| compound | symmetry | system | method | remark | result |
|---|---|---|---|---|---|
| SrPS4 | P-1 | - | r²SCAN+rVV10 | - | isochoric specific heat at 298 K 0.523 J/(g K) |
| magnesium sulphate (MgSO4) | Cmcm | - | r²SCAN | - | band gap's slope at 300 K (by vibrations at a fixed lattice) -0.96 meV/K; band gap's zero point shift (by vibrations at a fixed lattice) -784 meV; band gap's shift at 300 K (by vibrations at a fixed lattice) -929 meV |
| Sr2YAlS5 | Cmc21 | at 300 K | r²SCAN | - | median speed (heat carriers along the best direction) 1.8 km/s; median lifetime (heat carriers along the best direction) 4.9 ps |
| Zr3Ni4Sb2As2 | I-42m | - | r²SCAN | signs depend on the cell's orientation | piezoelectric stress coefficient (e14) 0.08 C/m²; piezoelectric stress coefficient (e36) 0.16 C/m² |
| SrAl2O(BO3)2 | R32 | - | r²SCAN | - | largest shear thickness coupling k2 4.6 %; largest clamped film e31f 0.52 C/m²; largest harvesting figure 5.2 GPa |
| CaSi2B2O8 | P-1 | CB electrons | HSE06 + SOC | - | Seebeck coefficient at 600 K (doping 1e+18 per cm³) -588 μV/K; Seebeck coefficient at 600 K (doping 1e+19 per cm³) -391 μV/K; Seebeck coefficient at 600 K (doping 1e+20 per cm³) -210 μV/K; Seebeck coefficient at 600 K (doping 1e+21 per cm³) -84 μV/K |
| Ba2Mn2Sb2O | P6_3/mmc | - | r²SCAN+rVV10 | - | rms displacement along one axis at 0 K (Ba) 0.039 Å; rms displacement along one axis at 0 K (Mn) 0.046 Å; rms displacement along one axis at 0 K (Sb) 0.039 Å; rms displacement along one axis at 0 K (O) 0.061 Å |
| potassium europium iridium hydride (KEuIrH6) | F-43m | - | r²SCAN | - | mean phonon frequency (K) 158 cm-1; mean phonon frequency (Eu) 80 cm-1; mean phonon frequency (Ir) 114 cm-1; mean phonon frequency (H) 1119 cm-1 |
| Ca2CuF6 | Cmce | - | r²SCAN | - | rms displacement at 298 K (F, a) 0.111 Å; rms displacement at 298 K (F, b) 0.107 Å; rms displacement at 298 K (F, c) 0.107 Å |
| rubidium beryllium fluoroborate (RbBe2(BO3)F2) | R32 | - | r²SCAN | - | highest phonon frequency 1414 cm-1; highest longitudinal phonon frequency at gamma 1397 cm-1; mean phonon frequency 521 cm-1; Debye temperature of the mean phonon frequency 1000 K; widest phonon gap 238 cm-1; zero point energy 97.0 meV/atom |
| ordered Ba0.25Sr0.75TiO3 | I4mm | CB electrons | HSE06 + SOC | - | highest power factor over relaxation time (with a coefficient of at least 100 microvolt per K, 300 K) 8.1 ×10¹⁰ W/(m K² s) |
| Zn2OSe | I-42d | - | r²SCAN | signs depend on the cell's orientation | Pockels coefficient (r41) -1.23 pm/V; Pockels coefficient (r63) -1.04 pm/V |
| AgScCr2O8 | I-4m2 | - | HSE06 + SOC | - | undoped conductivity over relaxation time (900 K) 0.00013 ×10¹⁸ per Ω m s |
| copper zinc silicon selenide (Cu2ZnSiSe4) | I-4 | hole carriers | HSE06 + SOC | - | Seebeck coefficient at 300 K (doping 1e+18 per cm³) 520 μV/K; Seebeck coefficient at 300 K (doping 1e+19 per cm³) 328 μV/K; Seebeck coefficient at 300 K (doping 1e+20 per cm³) 164 μV/K; Seebeck coefficient at 300 K (doping 1e+21 per cm³) 63 μV/K |
| Ag2PO4 | I4/mmm | - | r²SCAN | - | mean phonon frequency 374 cm-1; Debye temperature of the mean phonon frequency 717 K; widest phonon gap 338 cm-1; zero point energy 69.5 meV/atom; isochoric specific heat at 298 K 0.416 J/(g K) |
| Co-Al compound Co8Al | I4/mmm | - | PBEsol | - | plasma energy (carriers by spin, majority) 4.5 eV; states at Fermi level (carriers by spin, majority) 0.19 per eV per atom; electron phonon coupling lambda (carriers by spin, majority) 0.086; transport electron phonon coupling (carriers by spin, majority) 0.087; plasma energy (carriers by spin, minority) 2.4 eV; states at Fermi level (carriers by spin, minority) 0.90 per eV per atom |